Calculated properties

| crystal | method | remark | C-H distance in the transition state (breaking bond) [Å] | magnitude of the transition state's imaginary frequency (rigid slab) [cm-1] | net Bader charge on the adsorbate in the transition state [e] | zero-point correction to the forward barrier [eV] |
|---|---|---|---|---|---|---|
| CH3C(O)CHCHC(CC)CC(ads) → CH2C(O)CHCHC(CC)CC(ads) + H(ads) on the Ru(10-11) surface | rev-vdW-DF2 | the barrier may be far too high, as the path may not begin at the reactant's lowest pose | 1.41 | 792 | -2.12 | -0.15 |